Simulation summary

Q: What does r²SCAN+rVV10 give for C8H4Cl2N2 (C2/c)?
A: The distance to the next valence band is 0.00 eV.